Simulation summary

bare W(110), surface W atom (bonded to 10 W, and to Si and Cl of the adsorbate; 0.1 Å above the adsorbate-free surface's top heavy atom) beside reacted SiCl2 (split into ClSi (on W) and Cl (on W)), coverage 0.88 per nm² by r2SCAN ΔSCF on r2SCAN+rVV10 geometries (remark: its lab check passed, but had no case like this; other products may be lower) -> core-level W 4f7/2 binding energy (from the Fermi level, calibrated to one measured line) 31.21 eV, core-level W 4f7/2 binding-energy shift (relative to the substrate's own line) -0.18 eV, initial-state part of the W 4f7/2 shift (relative to the substrate's own line) -0.06 eV, final-state (screening) part of the W 4f7/2 shift (relative to the substrate's own line) -0.12 eV